{"compound": "reaction cyclo[C(C(C)(CH))CHCHCCHCH]* → CHCHC(C(C)(CH))CHCHC* on Ru(10-11)", "method": "optB88-vdW//rev-vdW-DF2", "remark": "the same calculation in rev-vdW-DF2 missed its lab check", "Ea from the adsorbed reactant [eV]": 1.07}
{"compound": "HfZrO4", "space_group": "Pc", "system": "interstitial H next to interstitial H, polar orthorhombic phase, Hf and Zr in alternate (001) planes, charge 0", "method": "r2SCAN", "remark": "such values missed their lab check", "O 1s XPS binding energy shift from the pristine host (initial-state approximation, one atom 2.0 Å away from the defect center) [eV]": 0.00, "O 1s XPS binding energy shift from the pristine host (initial-state approximation, one atom 2.1 Å away from the defect center) [eV]": -0.01, "oxygen 1s initial-state chemical shift in binding energy, referenced to the perfect lattice and averaged over the 2 atoms in the lower-valued of 2 distinct sets lying 2.3 Å from the centre of the defect [eV]": -0.12, "initial-state ΔEB(O 1s) w.r.t. perfect crystal (one atom at r = 2.3 Å from defect center, higher-valued of 2 site types at this r) [eV]": 0.01, "initial-state O 1s core-level shift (CLS) in binding energy vs. pristine bulk, mean over 2 atoms 2.6 Å from the defect centre [eV]": 0.10, "O 1s XPS binding energy shift from the pristine host (initial-state approximation, one atom 2.7 Å away from the defect center) [eV]": 0.11}
{"compound": "O dangling bond (backed by one Si) near the interface of SiO2 on Si0.75Ge0.25(001) strained to Si", "system": "5.3 Å into the amorphous SiO2 from interface 1, total charge 0, reaction: O-H + H′2 → O-H′ + HH′", "method": "r2SCAN", "remark": "one path at one site in one model; the reactants have a lower arrangement; the products have a lower arrangement; the same calculation in HSE06 missed its lab check", "EFS − EIS [eV]": -0.07}
{"compound": "bare Ta(110) surface", "system": "aniline adsorbed, cell footprint 1.23 nm², gas pressure set to 10 Pa", "method": "transition-state theory on rev-vdW-DF2//r2SCAN+rVV10", "remark": "this method missed its lab check on desorption", "log10 of the fractional coverage of physisorbed or chemisorbed intact molecules in equilibrium with the gas at 250 °C, not counting reactions": 0.0}